First-principles data

r2SCAN+rVV10 gives Y3CBr5 (space group P-1, #2) a field gradient Vzz (C) of -1.88 ×10²¹ V/m² and a field gradient's asymmetry (C) of 0.02. r²SCAN predicts that Cu4Ge (space group Imma) has a field gradient Vzz (Ge) of -3.85 ×10²¹ V/m², a field gradient's asymmetry (Ge) of 0.89, a quadrupole coupling size (Ge) of 18.2 MHz and a highest NQR line (Ge) of 2.83 MHz. r²SCAN gives LaGeF (space group Cmcm, #63) a field gradient Vzz (La) of -3.75 ×10²¹ V/m², a field gradient's asymmetry (La) of 0.61, a quadrupole coupling size (La) of 18.7 MHz, a highest NQR line (La) of 3.84 MHz, a field gradient Vzz (Ge) of -8.56 ×10²¹ V/m² and a field gradient's asymmetry (Ge) of 0.71. r²SCAN gives Fe2CoB2 (iron cobalt boride) (space group P4/mbm, #127) a field gradient Vzz (Fe) of 1.00 ×10²¹ V/m², a field gradient's asymmetry (Fe) of 0.16, a field gradient Vzz (Co) of 6.28 ×10²¹ V/m², a field gradient's asymmetry (Co) of 0.00, a quadrupole coupling size (Co) of 63.7 MHz and a highest NQR line (Co) of 13.7 MHz. r²SCAN predicts that Li4RhSnO6 (lithium rhodium tin oxide) (space group C2, #5) has a field gradient Vzz (Rh) of -18.8 ×10²¹ V/m², a field gradient's asymmetry (Rh) of 0.01, a field gradient Vzz (Sn) of 4.12 ×10²¹ V/m² and a field gradient's asymmetry (Sn) of 0.08. r²SCAN predicts that K3MgH5 (potassium magnesium hydride) (space group I4/mcm, #140) has a field gradient Vzz (Mg) of -0.82 ×10²¹ V/m², a field gradient's asymmetry (Mg) of 0.00, a quadrupole coupling size (Mg) of 3.93 MHz and a highest NQR line (Mg) of 1.18 MHz. r²SCAN predicts that MnFeGe (manganese iron germanide) (space group Pnma, #62) has a field gradient Vzz (Mn) of 2.93 ×10²¹ V/m², a field gradient's asymmetry (Mn) of 0.87, a quadrupole coupling size (Mn) of 23.4 MHz, a highest NQR line (Mn) of 6.32 MHz, a field gradient Vzz (Fe) of -2.38 ×10²¹ V/m² and a field gradient's asymmetry (Fe) of 0.17. r2SCAN+rVV10 gives Ba2Pb(OH)6 (space group R-3, #148) a field gradient Vzz (Ba) of 8.34 ×10²¹ V/m², a field gradient's asymmetry (Ba) of 0.00, a quadrupole coupling size (Ba) of 47.6 MHz, a highest NQR line (Ba) of 23.8 MHz, a field gradient Vzz (Pb) of 7.64 ×10²¹ V/m² and a field gradient's asymmetry (Pb) of 0.00.